Compound & System & Functional & Remark & Result \\
\hline
WSi2 thermal ALD recipe (pulse 1: W((CH3)3CN)2(N(CH3)2)2, pulse 2: SiH2I2, starting surface: tetragonal WSi2(112), Si termination) & doses: 10 Pa for 2 s then 100 Pa for 10 s, with 5 s purges & a mean-field microkinetic model on RPBE//rev-vdW-DF2 (worse than guessing on published processes) & this model missed its lab check; growth from the precursor alone may be false; the model has no sink for the precursor's carbon, so any that stays limits growth; saturation is unsure, as dense layers rebuild the surface; no growth of WSi2; that may be false, as this functional puts deposition too far uphill & net growth per cycle (GPC) of Si at 100 °C 0.00 atoms/nm²; net growth per cycle (GPC) of W at 100 °C 0.00 atoms/nm²; net growth per cycle (GPC) of Si at 200 °C 0.00 atoms/nm²; net growth per cycle (GPC) of W at 200 °C 0.00 atoms/nm²; net growth per cycle (GPC) of Si at 300 °C 0.00 atoms/nm²; net growth per cycle (GPC) of W at 300 °C 0.00 atoms/nm² \\
TiBr4/Si2Cl6/H2 thermal ALD process for TiSi2 on Si-terminated C54 TiSi2(111) & doses: 10 Pa for 2 s then 100 Pa for 10 s then 100 Pa for 10 s, with 5 s purges & a mean-field microkinetic model on rev-vdW-DF2 (worse than guessing on published processes) & this model missed its lab check; saturation is unsure, as dense layers rebuild the surface; no growth of TiSi2; that may be false, as this functional puts deposition too far uphill & net growth per cycle (GPC) of Si at 100 °C 0.00 atoms/nm²; net growth per cycle (GPC) of Ti at 100 °C 0.00 atoms/nm²; net growth per cycle (GPC) of Si at 200 °C 0.0064 atoms/nm²; net growth per cycle (GPC) of Ti at 200 °C 0.00 atoms/nm²; net growth per cycle (GPC) of Si at 300 °C 0.00 atoms/nm²; net growth per cycle (GPC) of Ti at 300 °C 0.00 atoms/nm² \\
TaCl5/Si3H8 thermal ALD of TaSi2 (TaCl5 dosed first) on Si-terminated TaSi2(10-12) & doses: 10 Pa for 2 s then 100 Pa for 10 s, with 5 s purges & a mean-field microkinetic model on rev-vdW-DF2 (worse than guessing on published processes) & this model missed its lab check; some by-products' volatility is assumed; saturation is unsure, as dense layers rebuild the surface; no growth of TaSi2; that may be false, as this functional puts deposition too far uphill & net growth per cycle (GPC) of Si at 100 °C 0.00 atoms/nm²; net growth per cycle (GPC) of Ta at 100 °C 0.00 atoms/nm²; net growth per cycle (GPC) of Si at 200 °C 0.00 atoms/nm²; net growth per cycle (GPC) of Ta at 200 °C 0.00 atoms/nm² \\